homogeneous gas-phase protolytic reaction between TiF$_{4}$ and N$_{2}$H$_{4}$ producing Ti(NH$_{2}$NH)F$_{3}$ and HF by CCSD(T)//ωB97X-D3(BJ) (remark: the same calculation in ωB97M-V missed its lab check on transition metals' reaction enthalpies) → reaction enthalpy at 298 K 34.7 kJ/mol
second transition state in the aqueous cleavage of the Si-N bond of Si(NH2)3-NHSi(OH)3 (a cluster model of silicon nitride) by acid hydrolysis with H3O⁺, 3 further explicit waters, etchant at 1 mol/L, associative path; at this point: H transfer by ωB97M-V/SMD//B3LYP-D4 → Si-N Wiberg bond order (bond to the leaving group) 0.71, intrinsic atomic orbital charge on the central Si 1.73 e, intrinsic atomic orbital charge on the leaving N -1.21 e
a-In-Ga-O (cation ratio In:Ga = 3:1), O atom (bonded to 2 In and 1 Ga; 2.99 Å from the defect) at interstitial H (charge -1; as H on metal; nearest metals In at 1.9 Å, In at 2.0 Å, Ga at 2.8 Å, Ga at 3.2 Å and In at 3.4 Å) by r2SCAN meta-GGA (remark: such values missed their lab check; a learned potential made the glass; usually not the lowest form at this charge) → quadrupole coupling C_Q of ¹⁷O 5.60 MHz, field-gradient asymmetry η 0.07
wurtzite AlN with Ca on 4.17% of the cation sites and O on 4.17% of the anion sites, stress-free, one quasi-random Al46Ca2N46O2 cell by HSE06 hybrid DFT (remark: not checked against measurements) → lattice constant a 3.131 Å, lattice constant c 4.987 Å
amorphous In-Ga-Zn-O (In:Ga:Zn = 2:1:2), Zn atom (bonded to 4 O; 3.75 Å from the defect) at an O vacancy (charge 0; the missing O was bonded to 1 In, 1 Ga and 1 Zn; nearest metals Zn at 1.7 Å, In at 1.8 Å, Ga at 2.4 Å, Zn at 2.9 Å and In at 3.2 Å) by r2SCAN meta-GGA (remark: such values missed their lab check; a learned potential made the glass) → quadrupole coupling C_Q of ⁶⁷Zn -17.2 MHz, field-gradient asymmetry η 0.62
seventh transition state in the aqueous cleavage of the Si-N bond of Si(NH2)2F-NHSiH3 (a cluster model of silicon nitride) by HF, 6 further explicit waters, etchant at 1 mol/L, associative path; at this point: Si-N breaks by ωB97M-V/SMD//B3LYP-D4 → Si-N Wiberg bond order (bond to the leaving group) 0.14, intrinsic atomic orbital charge on the central Si 1.87 e, intrinsic atomic orbital charge on the leaving N -0.98 e
zincblende AlAs, Zn substituting for Al, q = -1, without phonon-carrier scattering by r2SCAN + T-matrix and Boltzmann transport (remark: this method missed its lab check on dopants that give free carriers; the defect's scattering is probably a little low) → threshold defect concentration (lowering the lattice thermal conductivity at 300 K by 10%) 5.9e+18 cm⁻³, threshold defect concentration (lowering the lattice thermal conductivity at 300 K by 50%) 9.2e+19 cm⁻³
Si4O5N2 on Si(001), Si atom (bonded to 1 H at 1.49 Å, 2 O at 1.62 to 1.64 Å and 1 Si at 2.48 Å; bonded to the added H; 0.1 Å into the Si from the interface) at interstitial H (charge 0; spin moment 1 μB; 0.4 Å into the Si from the interface) in a stack by PBEsol ΔSCF on HSE06 geometries (remark: atoms' shifts narrowly missed their lab check; one small model of the interface; the frozen core made Si's shifts 12% too large in test molecules) → initial-state part of the Si 2p shift (relative to the same atom without the defect) -0.33 eV, final-state (screening) part of the Si 2p shift (relative to the same atom without the defect) 0.15 eV
cation-deficient wurtzite Al$_{0.75}$Sc$_{0.25}$N with 2.08% of cation sites vacant to compensate O on 6.25% of anion sites, (0001) growth plane, 0% biaxial strain, one quasi-random Al$_{35}$Sc$_{12}$N$_{45}$O$_{3}$ simulation cell, free of domain walls by r2SCAN+rVV10 (remark: this method missed its lab check) → piezoelectric constant d33,f of a clamped film (along its normal) 8.18 pm/V
an O vacancy in a stack of monoclinic HfO2(010) between W(110) electrodes, 8.8 Å from the electrode's outer plane at interface 2, in the monoclinic HfO2, at a site bonded to 3 Hf, 9.4×10¹³ per cm² by LAK (remark: one site in one model; another charge is nearly as low) → charge state at the electrode's Fermi level 0.00 e, number of Bader electrons that the electrode gains from the defect 0.00
interstitial H in amorphous Ga-Zn-O with an Ga/Zn atomic ratio of 1/2, 156-atom supercell, sample 5 by r2SCAN meta-GGA (remark: a learned potential made the glass; not checked against measurements; the RPA puts such levels lower in energy) → transition level below conduction band (+1/-1, between each charge's most stable site, counting only the hydride at -1) -0.36 eV, transition level below conduction band (+1/-1, between each charge's most stable site) -0.28 eV
a-SiO$_{2}$ (4.1 OH/nm²), methoxo(methyl)bis(methylcyclopentadienyl)hafnium adsorbed on a full inhibitor layer of acetic acid (bound by AcOH + OH* → C2H3O2* + H2O; 3.4 per nm²), cell footprint 1.45 nm² by ωB97M-V//r2SCAN+rVV10 (remark: not checked against measurements; one patch of a glass that a learned potential made; the slab has a lower form) → molecular adsorption energy (negative if bound) -0.98 eV
a-InGaZnO$_{4}$ (6.9 OH/nm²), reaction O-H* + HfCl4 → O-HfCl3* + HCl at a full inhibitor layer of aniline (bound by aniline + OH* → C6H6N* + H2O; 4.3 per nm²), surface cell area 1.16 nm², p = 10 Pa by transition-state theory on HSE06-D3(BJ)//r2SCAN+rVV10 (remark: not checked against measurements; from a constrained structure, not a true saddle; one patch of a glass that a learned potential made; the slab has a lower form; the top may be a constrained point on the way into the layer; with estimated vibrations) → log10 of the net rate per site in s⁻¹, ignoring competing reactions (150 °C) -13.2, log10 of the net rate per site in s⁻¹, ignoring competing reactions (250 °C) -11.1, log10 of the net rate per site in s⁻¹, ignoring competing reactions (350 °C) -9.6
amorphous In-Ga-Zn-O (In:Ga:Zn = 3:1:2), O atom (bonded to 1 Ga and 3 Zn at 1.91 to 2.02 Å), pristine structure from quench run 1 by LAK on r2SCAN geometries (remark: such values missed their lab check; a learned potential made the glass) → quadrupole coupling C_Q of ¹⁷O -1.86 MHz
gaseous InMe2(hfac)⁺, doublet, cation of: (hexafluoroacetylacetonato)dimethylindium by ωB97X-D3(BJ) → Hirshfeld charge on the In atom 0.78 e, least positive Hirshfeld charge on one methyl ligand 0.04 e, most positive Hirshfeld charge on one methyl ligand 0.24 e, Hirshfeld charge on the hexafluoroacetylacetonato ligand -0.06 e, Hirshfeld spin population on the In atom 0.12, lowest Hirshfeld spin population on one methyl ligand 0.10
wurtzite CdSe, Ti substituting for Cd by r2SCAN+rVV10 with HSE06 band edges (remark: this method missed its lab check) → highest stable charge 2 e, lowest stable charge 0.00 e
fluorine-terminated rutile SnO$_{2}$(110) at 9.3 F nm⁻², reaction Sn* + 4 F* + Sn(acac)2(g) → Sn vacancy + SnF3(acac)(g) + SnF(acac)(g) at a top Sn atom (originally bonded to 5 O and 1 F), simulation cell with a 1.29 nm² cross-section parallel to the surface by r2SCAN+rVV10 (remark: this method missed its lab check on which materials etch; sensitive to the slab's thickness) → overall reaction energy per atom removed 5.21 eV
N-adatom 2×2 surface of AlN(0001), covered with H, reaction SiH4(g) + H* → SiH3* + H2(g) (exchange with a surface group; the molecule's H atom bonds to the surface group's H atom, and the rest of the molecule stays on the surface) at a surface N adatom, cell cross-section 1.00 nm² parallel to the surface by r2SCAN+rVV10 (remark: not checked against measurements) → adsorption energy before reaction (negative if bound) -0.25 eV
near-interface oxygen vacancy in a-HfO$_{2}$/a-InGaZnO$_{4}$, distance from interface 1 into the amorphous InGaZnO$_{4}$: 2.4 Å by HSE06 hybrid DFT (remark: one site in one model; shallow levels aren't counted; includes a wider rearrangement of the stack; a lower structure may be missing) → stable charge across the gap of amorphous InGaZnO4 2 e
gas-phase H⁺ formation via e⁻ + CHF=CF → H⁺ + C$_{2}$F$_{2}$ + 2e⁻, parent molecule: 1,2-difluorovinyl radical by r2SCAN-D4//ωB97X-D3(BJ) (remark: not checked against measurements) → thermochemical threshold energy at 0 K 16.61 eV
P42/nmc-phase HfO$_{2}$ whose cation sites are 6.25% Nd and whose O sites are 1.56% vacant, the vacancies compensating the dopant, epitaxial constraint: polar phase (111), biaxial strain +2%, orientation of lowest energy for this phase, 1 SQS, Hf$_{30}$Nd$_{2}$O$_{63}$ by r2SCAN+rVV10 (remark: not checked against measurements; the tetragonal cell is distorted, and is tetragonal only on average) → mean optical permittivity 4.67
B20 CoSi, Ge substituting for Si by RPBE (remark: a doubtful electronic state; not checked against measurements) → relaxation volume 3.2 Å³, slope of the formation energy with tensile biaxial strain in the (001) plane -50 meV/%, slope of the formation energy with tensile strain under uniaxial stress along [100] -18 meV/%
single gas-phase pair of neutral Ar and Ge atoms, lowest state found, referenced to the free atoms by scalar-relativistic Hartree-Fock (remark: not checked against measurements) → interaction energy (0.2 Å apart) 10743.4 eV, interaction energy (0.25 Å apart) 6591.9 eV, interaction energy (0.3 Å apart) 4257.6 eV, interaction energy (0.35 Å apart) 2897.3 eV, interaction energy (0.4 Å apart) 2067.3 eV, interaction energy (0.45 Å apart) 1527.1 eV
an isolated pair of neutral Rb and Sb atoms, lowest electronic state found, spin-unrestricted by scalar-relativistic r2SCAN → expectation value of S² (0.7 Å apart) 0.00, expectation value of S² (0.8 Å apart) 0.00, expectation value of S² (0.9 Å apart) 0.00, expectation value of S² (1 Å apart) 0.00, expectation value of S² (1.1 Å apart) 0.00, expectation value of S² (1.2 Å apart) 0.00